DFT results

With binary-encounter-Bethe (BEB) theory on Hartree-Fock orbitals with an ωB97M-V threshold, we obtain for gaseous GeCl4(NMe3) (name: tetrachloro(trimethylamine)germanium) (remark: not checked against measurements) a total electron-impact ionization cross section Q$_{ion}$(100 eV) of 24.2 Å², a total electron-impact ionization cross section Q$_{ion}$(200 eV) of 19.0 Å², a total electron-impact ionization cross section Q$_{ion}$(500 eV) of 11.0 Å² and a total electron-impact ionization cross section Q$_{ion}$(1000 eV) of 6.61 Å².

Calculations on CF3C2H4SH adsorbed on amorphous Si$_{3}$N$_{4}$, surface groups: 4.3 NH$_{2}$/nm² + 4.3 NH/nm² (1.16 nm² cell) with transition-state theory on r²SCAN+rVV10 (remark: not checked against measurements; one patch of a glass that a learned potential made; the slab has a lower form) yield a molecular desorption activation energy from the local Arrhenius slope at 250 °C of 0.69 eV, a log10(A$_{des}$ / s⁻¹) for molecular desorption at 250 °C of 17.6, a log10 k$_{des}$ (k$_{des}$ in s⁻¹) for desorption of the intact molecule at 150 °C of 9.3, a log10 k$_{des}$ (k$_{des}$ in s⁻¹) for desorption of the intact molecule at 250 °C of 10.9, a log10 k$_{des}$ (k$_{des}$ in s⁻¹) for desorption of the intact molecule at 350 °C of 12.0 and a log10 k$_{des}$ (k$_{des}$ in s⁻¹) for desorption of the intact molecule at 450 °C of 12.7.

With one-shot HSE06 on r²SCAN+rVV10 orbitals and geometries, we obtain for an unsupported (101) nanosheet comprising 5 cationic layers of t-HfO$_{2}$ (P42/nmc) (indexed on a 3.6 × 3.6 × 5.2 Å cell, with 1 HCl taken up on each face per 45 Å² cell) (remark: not checked against measurements; sensitive to the arrangement of H) a change in ionization potential relative to the bare film (from the bulk VBM, averaged over both surfaces) of 0.46 eV.

With GGA-PBEsol, we obtain for the Sn$_{\mathrm{Ge}}$ defect in zinc blende GeSi in F$\bar{4}$3m, #216 (ordered model, neutral) a separation between the tin atom and each of its 4 nearest silicon atoms of 2.53 Å and a stretching force constant between tin and each of its 4 nearest silicon atoms of 7.6 eV/Å².